Calculated properties

a-InGaZnO4 at a low density of 5.24 g/cm³, Zn atom (bonded to 4 O; 3.49 Å from the defect) at an O vacancy holding one H (charge -1; as H on metal; the missing O was bonded to 1 Ga and 2 Zn; nearest metals Zn at 1.3 Å, Zn at 1.6 Å, Ga at 1.7 Å, In at 3.1 Å and Zn at 3.5 Å) by HSE06 on r²SCAN geometries (remark: such values missed their lab check; a learned potential made the glass; metals trap two of the electrons, and in HSE06 such forms are almost never as stable as charge +1) -> ⁶⁷Zn quadrupole coupling C_Q (eQV_zz/h) -17.4 MHz